CaMg3 (P63/mmc); PET-OMAD-S (machine-learned potential); atomic volume: 26.0 Å³ per atom